At the DFT (r2SCAN) level, the (110) surface of SrLaEuNbO6 (space group P-1) (remark: may be polar) shows a surface energy of 1.0 J/m².
According to DFT (r2SCAN), the (011) surface of MnP-type zirconium monotelluride has a work function of 3.9 eV.
At the hybrid DFT (HSE06) level, AsTeSe2 (space group P1) shows a calculated band gap of 1.7 eV.
At the hybrid DFT (HSE06) level, AgZnGaSe3 (space group Cm) (temperature: 300) shows a lattice thermal conductivity in its best direction at 300 K by the Boltzmann equation in HSE06 of 3.33 W/(m K), a mean lattice thermal conductivity with one isotope of each element at 300 K by the Boltzmann equation in HSE06 of 2.92 W/(m K), a share of the heat-carrying phonons' scattering that is by four-phonon collisions at 300 K by the Boltzmann equation in HSE06 of 23.3 %, a free path beyond which half of the heat is carried at 300 K by the Boltzmann equation in HSE06 of 122.7 nm, a lattice thermal conductivity along a at 300 K by the Boltzmann equation in HSE06 of 2.62 W/(m K) and a lattice thermal conductivity along b at 300 K by the Boltzmann equation in HSE06 of 3.33 W/(m K).
When GdAgTe2 (tetragonal, GdAgTe2 type) is measured, the density is 7.02 g/cm³ (X-ray). At the DFT (r2SCAN) level, GdAgTe2 (space group P-421m) shows a density of 7.08 g/cm³, an energy above competing phases of 0 meV/atom and a cohesive energy of 3.93 eV/atom.
According to r2SCAN+U, LaAl3(BO3)4 (space group R32) has a bulk modulus of 196 GPa.
At the r2SCAN+D4 level, the (011) surface of silicon(II) sulfide (space group Pnma) shows a surface energy of 0.2 J/m².
According to r2SCAN with the gap of HSE06, with independent particles, Rb3GdBr6 (space group C2/c) (gap: HSE06, wavelength: 193, period: 100, width: 30, height: 150) has a film's refractive index n at 193 nm of 2.10 and a film's extinction coefficient k at 193 nm of 0.05.